First-principles data

Calculations on a neutral O vacancy (site 3 of 8) in Mg3Zn5O8 (space group Pm) (32-atom cell) with HSE06@PBE yield a calculated widest gap near the Fermi level of 1.953 eV and a calculated gap between filled and empty levels of 1.953 eV. With r²SCAN, we obtain for vanadium on the Ti site (site 3 of 3) in titanium chromium aluminum carbide Ti3CrAl2C2 (space group P3m1) (site fraction 1/12) a density of states within about 0.4 eV of the Fermi level of 0.490 states/eV per atom.